compound  space group  method  result  expt.
ZnSnSe2  Pm  r2SCAN+rVV10  mass density 5.58 g/cm³; decomposition energy ΔE_d (compound minus competing phases) 39 meV/atom; crystal binding energy relative to isolated atoms 3.25 eV per atom  -
Nb2Rh2B3  C2/m  r²SCAN  mass density 8.86 g/cm³; decomposition energy ΔE_d (compound minus competing phases) 47 meV/atom; crystal binding energy relative to isolated atoms 6.69 eV per atom; N(E_F) 0.38 per eV per atom  -
gadolinium bismuth oxide GdBi₃O₆  C2/c  r2SCAN+rVV10  mass density 8.46 g/cm³; decomposition energy ΔE_d (compound minus competing phases) 33 meV/atom; crystal binding energy relative to isolated atoms 4.84 eV per atom  -
iron nickel palladium arsenide Fe₂Ni₂PdAs₄  Cm  r2SCAN+rVV10  mass density 7.83 g/cm³; decomposition energy ΔE_d (compound minus competing phases) 50 meV/atom; crystal binding energy relative to isolated atoms 4.25 eV per atom; N(E_F) 0.43 per eV per atom  -
aluminum chromium telluride AlCr₂Te₄  P3̄m1  r²SCAN  mass density 5.50 g/cm³; decomposition energy ΔE_d (compound minus competing phases) 21 meV/atom; crystal binding energy relative to isolated atoms 3.28 eV per atom; N(E_F) 0.26 per eV per atom  -
Ga2ZrO5  Cmcm  r²SCAN  mass density 5.34 g/cm³; decomposition energy ΔE_d (compound minus competing phases) 98 meV/atom; crystal binding energy relative to isolated atoms 5.81 eV per atom  -
Cs4(CN)Br3  R3m  r²SCAN  mass density 4.11 g/cm³; decomposition energy ΔE_d (compound minus competing phases) 38 meV/atom; crystal binding energy relative to isolated atoms 3.60 eV per atom  -
spinel tricobalt tetraselenide  -  r²SCAN  mass density 6.58 g/cm³; decomposition energy ΔE_d (compound minus competing phases) -18 meV/atom; crystal binding energy relative to isolated atoms 3.80 eV per atom  density 6.166 g/cm³ (bornhardtite, calculated from X-ray cell)
gallium silicide Ga₈Si  P2/c  r²SCAN  mass density 5.57 g/cm³; decomposition energy ΔE_d (compound minus competing phases) 19 meV/atom; crystal binding energy relative to isolated atoms 3.02 eV per atom; N(E_F) 0.14 per eV per atom  -
zinc molybdenum nitride Zn₃Mo₂N₄  R3m  r²SCAN  mass density 7.47 g/cm³; decomposition energy ΔE_d (compound minus competing phases) 81 meV/atom; crystal binding energy relative to isolated atoms 4.18 eV per atom  -
La₂SiO₄  Cmcm  r²SCAN  mass density 5.37 g/cm³; decomposition energy ΔE_d (compound minus competing phases) 82 meV/atom; crystal binding energy relative to isolated atoms 6.73 eV per atom  -
lithium niobium molybdenum boride Li₃Nb₃Mo₄B₂₀  Immm  r²SCAN  mass density 5.75 g/cm³; decomposition energy ΔE_d (compound minus competing phases) 40 meV/atom; crystal binding energy relative to isolated atoms 6.23 eV per atom; N(E_F) 0.22 per eV per atom  -
yttrium nickel sulfide Y₂Ni₂S₅  Immm  r2SCAN+rVV10  mass density 4.77 g/cm³; decomposition energy ΔE_d (compound minus competing phases) 73 meV/atom; crystal binding energy relative to isolated atoms 5.27 eV per atom; N(E_F) 0.18 per eV per atom  -
copper iridium oxide CuIrO₂  P1̄  r²SCAN  mass density 10.73 g/cm³; decomposition energy ΔE_d (compound minus competing phases) 123 meV/atom; crystal binding energy relative to isolated atoms 4.79 eV per atom; N(E_F) 0.44 per eV per atom  -
rock-salt MgSe  Fm-3m  r²SCAN  mass density 4.18 g/cm³; decomposition energy ΔE_d (compound minus competing phases) 11 meV/atom; crystal binding energy relative to isolated atoms 3.58 eV per atom  density 4.21 g/cm³ (rock salt); MgSe (phase not stated): cohesive energy 662 kJ/mol (heats of formation)
NiAl₂O₃(O₂)  P2₁/c  r2SCAN+U  mass density 4.53 g/cm³; decomposition energy ΔE_d (compound minus competing phases) 49 meV/atom  -